DFT results

MACE-MPA-0 (machine-learned potential) gives MnCoNi2Al4 (P4/mmm) an E_f of -0.53 eV per atom.
optPBE-vdW gives the Zn-Ni compound ZnNi5 (#65) (remark: doubtful: it includes the strain energy of another functional's geometry) an E_f of -0.06 eV per atom.
DFT-LDA predicts that Mg2CdI6 (C2/m) (remark: doubtful: it includes the strain energy of another functional's geometry) has an E_f of -1.25 eV per atom.
DFT-LDA predicts that calcium tin oxide (Ca3SnO5) (#140) has an E_f of -2.80 eV per atom.
When NaWF6 (phase not stated) is measured, the formation enthalpy is -2211 kJ/mol (single crystal). r2SCAN meta-GGA predicts that sodium tungsten fluoride (NaWF6) (#225) (remark: doubtful: a missing or small moment may come from starting with too little spin, or none) has an E_f of -2.82 eV per atom.
DFT (PBEsol) predicts that LaSb2O4Cl (#123) has an E_f of -2.08 eV per atom.
MACE-MPA-0 (machine-learned potential) gives the Sr-Ca-Sn compound SrCa2Sn4 (#71) an E_f of -0.56 eV per atom.
DFT (PBEsol) gives Ga2AlB2P5 (#160) an E_f of -0.21 eV per atom.
r2SCAN+rVV10 gives lanthanum ruthenium zinc carbide (LaRu2Zn2C) (#123) an E_f of -0.34 eV per atom.
HSE06 hybrid DFT predicts that Ba2LaAcO4Cl2 (#38) has an E_f of -3.08 eV per atom.
DFT (PBEsol) gives the Pd-Cu-Ga compound PdCu4Ga (#216) an E_f of -0.06 eV per atom.
DFT (PBEsol) predicts that the V-Pb compound V2Pb (#139) has an E_f of 0.22 eV per atom.
DFT (PBEsol) predicts that the Pd-Au-Ni compound PdAu5Ni4 (#65) has an E_f of 0.06 eV per atom.
DFT (PBEsol) gives zirconium silver silicide (ZrAgSi) (#139) an E_f of -0.58 eV per atom.
rev-vdW-DF2 gives an atomically thin sheet of Bi2Sb2STe5 (remark: doubtful: it includes the strain energy of another functional's geometry) an E_f of -0.14 eV per atom.
PET-OMAD-S (machine-learned potential) gives lead magnesium tin telluride (Pb2MgSnTe4) (#160) an E_f of -0.45 eV per atom.
DFT (PBEsol) predicts that lead zirconium oxide (Pb2ZrO4) (#139) has an E_f of -2.05 eV per atom.
DFT-LDA predicts that strontium iridium boride (SrIr2B2) (#70) (remark: doubtful: it includes the strain energy of another functional's geometry) has an E_f of -0.67 eV per atom.
r2SCAN+rVV10 gives barium iron niobium oxide (Ba3FeNb2O9) (#164) (remark: doubtful: it includes the strain energy of another functional's geometry) an E_f of -3.06 eV per atom.
SCAN+rVV10 gives Rb2PbF2I4 (#139) (remark: doubtful: it includes the strain energy of another functional's geometry) an E_f of -1.53 eV per atom.
vdW-DF-C09 gives Sc8AsP3Sb4 (#139) (remark: doubtful: it includes the strain energy of another functional's geometry) an E_f of -1.18 eV per atom.
DFT (PBEsol) predicts that manganese iron gallium nitride (Mn6FeGaN2) (#225) has an E_f of -0.32 eV per atom.
DFT (PBEsol) predicts that PtAlNi (P3m1) has an E_f of -0.38 eV per atom.
r2SCAN+D3(BJ)-ATM predicts that Ga6AlPSb6 (#44) has an E_f of -0.25 eV per atom.